Compound  System  Method  Remark  Gibbs free energy change for the reaction at 25 °C [kJ/mol]
the aqueous reaction HF + SiH2F(GeH3) → SiHF2(GeH3) + H2  undissociated molecules at 1 mol/L in pure water, no explicit solvent  ωB97M-V/C-PCM//B3LYP-D4  checked against only a few measurements  -113.6
H₂O + Hf(OH)₃(OHfF(OH)₂) → HfF(OH)₃ + Hf(OH)₄ (in water)  in pure water, 1 M undissociated molecules, continuum solvation only  DLPNO-CCSD(T)/CBS//B3LYP-D4 plus ωB97M-V/SMD solvation  checked against only a few measurements  11.0
the aqueous reaction H2O + Ge(SiH3)2(OSiH3)2 → Ge(OH)(SiH3)(OSiH3)2 + SiH4  undissociated molecules at 1 mol/L in pure water, no explicit solvent  r2SCAN-D4/SMD//B3LYP-D4  checked against only a few measurements  -39.8
formation of GeH₄ and Ge(OH)₂(SiH₃)₂ from H₂O and Ge(OH)(GeH₃)(SiH₃)₂ in aqueous solution  in pure water, 1 M undissociated molecules, continuum solvation only  r2SCAN-D4/SMD//B3LYP-D4  checked against only a few measurements  -6.6
formation of Si(ONH₂)(SiH₃)₃ and H₂ from NH₂OH and SiH(SiH₃)₃ in aqueous solution  in pure water, 1 M undissociated molecules, continuum solvation only  DLPNO-CCSD(T)/CBS//B3LYP-D4 plus ωB97M-V/SMD solvation  checked against only a few measurements  -29.8
reaction H₃PO₄ + Sn(OH)₃(OIn(OH)₂(H₂O)) → P(O)(OH)₂(OIn(OH)₂(H₂O)) + Sn(OH)₄ in water  in pure water, 1 M undissociated molecules, continuum solvation only  LC-ωPBE-D3(BJ)/SMD//B3LYP-D4  checked against only a few measurements  -45.5
reaction H₃PO₄ + Hf(OH)₃(OHf(OH)₃) → P(O)(OH)₂(OHf(OH)₃) + Hf(OH)₄ in water  in pure water, 1 M undissociated molecules, continuum solvation only  DLPNO-CCSD(T)/CBS//B3LYP-D4 plus ωB97M-V/SMD solvation  checked against only a few measurements  -14.8
formation of SiF₂(GeH₃)₂ and H₂ from HF and SiHF(GeH₃)₂ in aqueous solution  in pure water, 1 M undissociated molecules, continuum solvation only  ωB97M-V/C-PCM//B3LYP-D4  checked against only a few measurements  -108.9
formation of NH₃ and GaCl₃(H₂O) from HCl and GaCl₂(NH₂)(H₂O) in aqueous solution  in pure water, 1 M undissociated molecules, continuum solvation only  r2SCAN-D4/SMD//B3LYP-D4  checked against only a few measurements  -6.1
the aqueous reaction CH3C(O)OOH + SiH2F2 → CH3COOH + SiHF2(OH)  undissociated molecules at 1 mol/L in pure water, no explicit solvent  ωB97M-V/C-PCM//B3LYP-D4  checked against only a few measurements  -453.1
the aqueous reaction Si(OH)2(NH2)2 + H3PO4 → NH3 + Si(OH)2(NH2)(OP(O)(OH)2)  undissociated molecules at 1 mol/L in pure water, no explicit solvent  r2SCAN-D4/SMD//B3LYP-D4  checked against only a few measurements  -59.4
the aqueous reaction Cl2 + SiH2(SiH3)2 → SiH3Cl + SiH2Cl(SiH3)  undissociated molecules at 1 mol/L in pure water, no explicit solvent  r2SCAN-D4/SMD//B3LYP-D4  checked against only a few measurements  -347.9